Computed values

| Formula | Theory | Remark | Result |
|---|---|---|---|
| Fddd RuAl2(001) on I-42m Cu2WS4(001) | r2SCAN+rVV10 with HSE06 band edges | - | E_v(RuAl2) - E_v(Cu2WS4) 1.60 eV; E_c(RuAl2) - E_c(Cu2WS4) -0.107 eV |
| cubic Cs2PbCl6 (111)/hexagonal InN (0001)A | r2SCAN+rVV10 with HSE06 band edges | - | E_v(Cs2PbCl6) - E_v(InN) -1.52 eV; E_c(Cs2PbCl6) - E_c(InN) 0.215 eV |
| cubic LaMg2 (110)/cubic BeS (110) stack | r2SCAN+rVV10 with HSE06 band edges | this method failed a lab check: a barrier's change between two metals on one substrate | n-SBH 1.21 eV; p-SBH 2.86 eV |
| ZnO/Mg0.125Cd0.0625Zn0.8125O heterojunction, strained to ZnO (10−10) | HSE06+SOC | this method failed a lab check: barrier for holes | E_v(ZnO) - E_v(Mg0.125Cd0.0625Zn0.8125O) 0.0673 eV |